Computed values

crystal & space group & system & method & remark & result \\
\hline
NbV3C2 & Imma & - & r2SCAN+rVV10 & - & enthalpy of formation -0.49 eV atom⁻¹ \\
tetragonal CdGa$_2$GeN$_4$ & No. 121 & - & HSE06 hybrid DFT & - & calculated smallest valence-to-conduction band separation at the same k-point 2.44 eV \\
CoPt3 & Pm-3m & - & r2SCAN meta-GGA & - & density 18.44 g/cm^3; formation energy ΔE$_{cp}$ relative to the most competing phases -3 meV/atom; cohesion energy 5.58 eV atom⁻¹; DOS at the Fermi level 0.79 per eV per atom \\
tetragonal Cr$_5$Si$_3$ (001) surface & No. 140 & NSP calculation & r2SCAN meta-GGA & - & surface energy 2.59 J/m² \\
tetragonal NaAg$_8$Al$_4$ & No. 139 & - & r2SCAN+rVV10 & - & bulk elastic modulus 93 GPa \\
hexagonal Y$_3$SnN$_2$ & No. 194 & - & r2SCAN meta-GGA & - & shear elastic modulus 77 GPa; Young's modulus 189 GPa \\
trigonal TaVC & No. 156 & - & r2SCAN meta-GGA & - & shear elastic modulus 125 GPa; Young's modulus 322 GPa \\
Bi16Ni7MoO48 & C2/m & - & r2SCAN+U & - & enthalpy of formation -1.11 eV atom⁻¹ \\
tetragonal Ba$_3$Lu$_2$O$_7$ & No. 139 & - & r2SCAN meta-GGA & the magnetic order is undecided & maximum local moment m$_{max}$ 0.30 μ_B; magnetisation μ$_{0M}$ 0.12 T; abs((N_↑ − N_↓)/(N_↑ + N_↓)) at E$_F$ 90 %; magnetic energy difference ΔE = E$_{other}$ − E$_{FM}$ (lowest-energy other order) 3 meV per magnetic atom \\
cubic CaTa$_2$O$_6$ & No. 200 & - & HSE06 hybrid DFT & - & magnetic moment per atom 0.00 μB/atom \\
rhombohedral Sr$_6$Rh$_5$O$_{15}$ & No. 155 & neutral O vacancy defect (VO) & r2SCAN meta-GGA & - & change in total cell magnetization due to one vacancy 2 μ_B \\
monoclinic Gd$_3$(BO$_3$)$_2$F$_3$ & No. 15 & - & HSE06 hybrid DFT & - & calculated smallest valence-to-conduction band separation at the same k-point 7.42 eV; calculated electronic band gap E$_g$ with SOC included 7.20 eV \\